Crystal, Symmetry, Case, Functional, N(E) within ~0.4 eV of E_F [states/eV per atom]
half-Heusler MgCuSb, F-43m, "Ag substituting for Mg, 12.5% Ag", r²SCAN, 0.143